Calculated properties

Compound, Method, Zr-C bond length in the transition state (breaking bond) [Å], TS C···H distance (bond formation) [Å], Magnitude of the TS imaginary frequency with the slab atoms held fixed [1/cm], q_Bader(ads) at the TS [e], ZPE correction to the forward barrier [eV]
reaction Zr(CH3)Cp2Cl* + H* → ZrCp2Cl* + CH4* on Al-terminated D023-ZrAl3(110), rev-vdW-DF2, 2.51, 1.43, 1019, -0.55, 0.04